Calculated properties

Compound, System, Method, Remark, Result
In-Zn-O in the amorphous phase (In:Zn at. ratio 1:1), "In atom (bonded to 6 O; 2.65 Å from the defect) at interstitial H (charge -1; as a hydroxyl; nearest metals In at 2.5 Å, In at 2.7 Å, In at 2.8 Å, In at 2.8 Å and In at 3.1 Å)", HSE06 on r2SCAN geometries, "such values missed their lab check, which had only other elements; a learned potential made the glass; it may ionize in a larger cell; metals trap two of the electrons, and in HSE06 such forms are almost never as stable as charge +1", C_Q(¹¹⁵In) 146 MHz
amorphous oxide with a metal composition of In:Ga:Zn = 10:1:1, "In atom (bonded to 6 O; 3.28 Å from the defect) at an O vacancy holding one H (charge -1; as H on metal; the missing O was bonded to 4 In; nearest metals In at 2.0 Å, In at 2.0 Å, In at 2.5 Å, In at 2.5 Å and Zn at 3.4 Å)", r²SCAN, "such values missed their lab check, which had only other elements; a learned potential made the glass; it may ionize in a larger cell; metals trap two of the electrons, and in HSE06 such forms are almost never as stable as charge +1", C_Q(¹¹⁵In) 178 MHz; electric field gradient asymmetry parameter 0.52
amorphous oxide with a metal composition of In:Ga:Zn = 2:3:1, "In atom (bonded to 4 O; to 5 O without the defect; 2.21 Å from the defect) at an O vacancy (charge 0; the missing O was bonded to 3 In; nearest metals In at 1.4 Å, In at 2.1 Å, In at 2.2 Å, Ga at 3.1 Å and Zn at 3.3 Å)", LAK on r2SCAN geometries, "such values missed their lab check, which had only other elements; a learned potential made the glass", C_Q(¹¹⁵In) 119 MHz
amorphous oxide with a metal composition of In:Ga:Zn = 3:2:1, "In atom (bonded to 6 O; 3.45 Å from the defect) at an O vacancy (charge +2; the missing O was bonded to 1 In, 1 Ga and 2 Zn; nearest metals Ga at 2.3 Å, Zn at 2.3 Å, Zn at 2.5 Å, In at 2.6 Å and Zn at 3.1 Å)", LAK on r2SCAN geometries, "such values missed their lab check, which had only other elements; a learned potential made the glass", C_Q(¹¹⁵In) 166 MHz
amorphous In-Ga oxide (In:Ga = 2:1), "In atom (bonded to 6 O; 3.61 Å from the defect) at an O vacancy (charge +2; the missing O was bonded to 4 In; nearest metals In at 1.8 Å, In at 2.3 Å, In at 2.5 Å, In at 2.8 Å and Ga at 3.5 Å)", LAK on r2SCAN geometries, "such values missed their lab check, which had only other elements; a learned potential made the glass; includes a lasting rearrangement of the glass", C_Q(¹¹⁵In) -128 MHz
amorphous In-Ga oxide (In:Ga = 3:1), "In atom (bonded to 5 O; 3.48 Å from the defect) at interstitial H (charge -1; as a hydroxyl; nearest metals In at 2.4 Å, In at 2.6 Å, In at 2.8 Å, In at 2.8 Å and In at 3.5 Å)", r²SCAN, "such values missed their lab check, which had only other elements; a learned potential made the glass; it may ionize in a larger cell; metals trap two of the electrons, and in HSE06 such forms are almost never as stable as charge +1; includes a lasting rearrangement of the glass", C_Q(¹¹⁵In) 235 MHz; electric field gradient asymmetry parameter 0.89
amorphous InGaZnO4 quenched at 3 K/ps, "In atom (bonded to 5 O; 3.73 Å from the defect) at an O vacancy holding two H (charge 0; as two H on metals; the missing O was bonded to 2 In and 2 Zn; nearest metals In at 2.0 Å, Zn at 2.0 Å, Zn at 2.2 Å, In at 2.7 Å and Ga at 3.3 Å)", HSE06 on r2SCAN geometries, "such values missed their lab check, which had only other elements; a learned potential made the glass", C_Q(¹¹⁵In) -204 MHz
amorphous In-Ga-Zn oxide (In:Ga:Zn = 3:1:1), "In atom (bonded to 5 O at 2.06 to 2.23 Å), defect-free, quenched sample 8", LAK on r2SCAN geometries, "such values missed their lab check, which had only other elements; a learned potential made the glass", C_Q(¹¹⁵In) 222 MHz
amorphous oxide with a metal composition of In:Ga:Zn = 4:1:1, "In atom (bonded to 6 O; 3.82 Å from the defect) at an O vacancy (charge +2; the missing O was bonded to 2 In, 1 Ga and 1 Zn; nearest metals Zn at 2.2 Å, Ga at 2.3 Å, In at 2.5 Å, In at 2.5 Å and Ga at 3.2 Å)", LAK on r2SCAN geometries, "such values missed their lab check, which had only other elements; a learned potential made the glass; includes a lasting rearrangement of the glass", C_Q(¹¹⁵In) 149 MHz
amorphous oxide with a metal composition of In:Ga:Zn = 2:1:1, "In atom (bonded to 5 O; to 6 O without the defect; 2.52 Å from the defect) at an O vacancy (charge +2; the missing O was bonded to 3 In and 1 Ga; nearest metals In at 2.2 Å, In at 2.3 Å, Ga at 2.4 Å, In at 2.5 Å and In at 3.3 Å)", HSE06 on r2SCAN geometries, "such values missed their lab check, which had only other elements; a learned potential made the glass", C_Q(¹¹⁵In) -150 MHz
a-In2O3, "In atom (bonded to 5 O; 2.22 Å from the defect) at an O vacancy (charge +2; the missing O was bonded to 3 In; nearest metals In at 2.2 Å, In at 2.3 Å, In at 2.4 Å, In at 3.1 Å and In at 3.2 Å)", HSE06 on r2SCAN geometries, "such values missed their lab check, which had only other elements; a learned potential made the glass", C_Q(¹¹⁵In) -194 MHz
amorphous oxide with a metal composition of In:Ga:Zn = 2:1:2, "In atom (bonded to 5 O; to 4 O without the defect; 3.21 Å from the defect) at an O vacancy (charge +2; the missing O was bonded to 3 In and 1 Zn; nearest metals Zn at 2.0 Å, In at 2.2 Å, In at 2.6 Å, Zn at 2.8 Å and In at 3.2 Å)", LAK on r2SCAN geometries, "such values missed their lab check, which had only other elements; a learned potential made the glass", C_Q(¹¹⁵In) -199 MHz
amorphous oxide with a metal composition of In:Ga:Zn = 3:1:2, "In atom (bonded to 5 O; 2.77 Å from the defect) at interstitial H (charge -1; as a hydroxyl; nearest metals Ga at 2.3 Å, In at 2.6 Å, In at 2.8 Å, In at 2.8 Å and Ga at 3.0 Å)", HSE06 on r2SCAN geometries, "such values missed their lab check, which had only other elements; a learned potential made the glass; it may ionize in a larger cell; metals trap two of the electrons, and in HSE06 such forms are almost never as stable as charge +1", C_Q(¹¹⁵In) 115 MHz
amorphous In-Ga oxide (In:Ga = 1:5), "In atom (with a share of the trapped electrons; neighbours O at 2.11, 2.15, 2.17 and 2.32 Å; nearest metal Ga at 2.62 Å; 2.23 Å from the defect) at an O vacancy (charge 0; the missing O was bonded to 2 In and 2 Ga; nearest metals Ga at 1.0 Å, Ga at 2.2 Å, In at 2.2 Å, In at 2.8 Å and Ga at 3.2 Å)", LAK on r2SCAN geometries, "such values missed their lab check, which had only other elements; a learned potential made the glass", C_Q(¹¹⁵In) -262 MHz; electric field gradient asymmetry parameter 0.74
In-Ga-O in the amorphous phase (In:Ga at. ratio 1:2), "In atom (bonded to 5 O; 3.16 Å from the defect) at interstitial H (charge -1; as a hydroxyl; nearest metals Ga at 2.5 Å, Ga at 2.6 Å, In at 2.7 Å, In at 3.2 Å and Ga at 3.2 Å)", LAK on r2SCAN geometries, "such values missed their lab check, which had only other elements; a learned potential made the glass; metals trap two of the electrons, and in HSE06 such forms are almost never as stable as charge +1", C_Q(¹¹⁵In) 238 MHz
amorphous In-Ga-Zn oxide (In:Ga:Zn = 5:1:6), "In atom (bonded to 5 O and 1 H; to 5 O without the defect; 1.86 Å from the defect) at an O vacancy holding two H (charge 0; as two H on metals; the missing O was bonded to 4 Zn; nearest metals Zn at 1.9 Å, Zn at 1.9 Å, Zn at 1.9 Å, Zn at 2.2 Å and Ga at 3.5 Å)", r²SCAN, "such values missed their lab check, which had only other elements; a learned potential made the glass", C_Q(¹¹⁵In) -225 MHz; electric field gradient asymmetry parameter 0.15